First-principles data

| Crystal | Space group | Case | Functional | Remark | Result |
|---|---|---|---|---|---|
| barium calcium platinum oxide BaCaPt<sub>2</sub>O<sub>6</sub> | Amm2 | - | DD-r2SCANH | - | computed electronic band gap 2.57 eV |
| La<sub>4</sub>Se<sub>3</sub>SCl<sub>4</sub> | Pm | +2.4% equibiaxial strain in (001), other strain components zero | GGA-PBEsol | without LO-TO splitting | maximum zone-center phonon frequency (no LO-TO splitting) 230 cm⁻¹ |
| calcium aluminum gallium telluride Ca<sub>2</sub>AlGa<sub>3</sub>Te<sub>8</sub> | Pm | - | GGA-PBEsol | - | incompressibility 30 GPa |
| ordered CdSe<sub>0.6</sub>Te<sub>0.4</sub> | Imm2 | +1.6% equibiaxial strain in (010), other strain components zero | PET-OMAD-S+D3(BJ) (machine-learned potential) | - | strain energy E<sub>s</sub> 5.123 meV/atom; average in-plane normal stress (+ tensile, − compressive) 1.684 GPa |